Simulation summary

Compound; Case; Theory; Remark; Free energy change of the reaction at 25 °C with every gaseous species at 1 bar [eV]; Free energy change of the reaction at 400 °C with every gaseous species at 1 bar [eV]; Free energy change of the reaction at 900 °C with every gaseous species at 1 bar [eV]
amorphous carbon-doped silicon oxide (SiCOH) with a methyl/Si molar ratio of two thirds (represented by Si₂₇C₁₈O₄₅H₅₄); reaction Si-O + HBr → Si-Br + H-O of one molecule with one Si-O bond, single typical site: bond length 1.62 Å, Si under attack with 4 O neighbors, departing O with 2 Si neighbors and a bond angle of 139°; r2SCAN+rVV10; "this method missed its lab check on reaction energies; the glass is a bond-switching model"; 0.98; 1.52; 2.21
a-SiCN:H (39 at.% H, Si₃₆N₂₂C₂₈H₅₄); reaction Si-N + HBr → Si-Br + H-N of one molecule with one Si-N bond, one scissile bond (1.76 Å, chosen for a low TS), attacked Si center bonded to 1 H, 1 N and 2 C, leaving-group N to 3 Si at 112° and 128° to the scissile bond; r2SCAN+rVV10; "this method missed its lab check on reaction energies; the glass is a bond-switching model"; 0.55; 1.14; 1.90